Simulation summary

| formula | space group | theory | result |
|---|---|---|---|
| K3MgV2F9 | P-3m1, trigonal | r2SCAN+U | K 3p PDOS per atom integrated over occupied states 6.0; band center ε_3p − E_VBM of occupied K states -14.33 eV; V 3d PDOS per atom integrated over occupied states 3.4; band center ε_3d − E_VBM of occupied V states -0.81 eV; F 2p PDOS per atom integrated over occupied states 5.7; band center ε_2p − E_VBM of occupied F states -6.14 eV |
| PbSb2O6-type manganese antimonate | - | r2SCAN+U | conduction-band density-of-states effective mass 0.33 m_e; effective density of states for electrons at T = 300 K 4.7e+18 cm⁻³; CB1–CB2 separation within the CBM spin channel 1.44 eV; m_h 15 m_e; hole DOS effective mass 19 m_e; N_V (300 K) 2.1e+21 cm⁻³ |
| Sr2Au2Bi3 | C2/m | r2SCAN+rVV10 | Au 5d PDOS per atom integrated over occupied states 9.7; band center ε_5d − E_F of occupied Au states -4.48 eV; Bi 6s PDOS per atom integrated over occupied states 1.9; band center ε_6s − E_F of occupied Bi states -10.95 eV; Bi 6p PDOS per atom integrated over occupied states 3.7; band center ε_6p − E_F of occupied Bi states -2.73 eV |
| In6Al7 | R-3m, rhombohedral | r2SCAN meta-GGA | reflectance at 450 nm 93 %; reflectance at 550 nm 94 %; reflectance at 633 nm 93 %; reflectance at 650 nm 93 % |